DFT results

compound; symmetry; system; functional; E_vac − E_F [eV]
barium lanthanum platinum oxide (Ba3LaPt2O9); C2/c, #15; (001) face, terminated by La over O; DFT-r2SCAN; 2.29